DFT results

According to PBEsol, TaGe (No. 225) has a calculated band gap E_g of 0.00 eV.

According to rVV10, AgMg2BO4 (No. 121) has a calculated band gap E_g of 1.22 eV.

At the revM06 level, SnSi7 (No. 160) (-3% biaxial strain in the (0001) plane, other dimensions held) shows a calculated band gap E_g of 1.19 eV.

At the r2SCAN level, Al3NSb2 (I-4m2) shows a calculated band gap E_g of 0.00 eV.

According to GW (G0W0 from r2SCAN), CaCl2 (No. 225) has a calculated band gap E_g of 7.52 eV. When CaCl2 (Pnnm) is measured, the band gap is 10.5 eV (single crystal, XPS and quantum yield).

At the PBEsol level, ZnHg3SSeTe2 (No. 8) shows a calculated band gap E_g of 0.00 eV.

At the WC level, TiCr5 (No. 12) (-2.4% biaxial strain in the (010) plane) shows a calculated band gap E_g of 0.00 eV.

At the LAK level, CsLiMnTe2 (I-4m2) (-1.6% biaxial strain in the (001) plane) (remark: not the ground state) shows a calculated band gap E_g of 1.52 eV.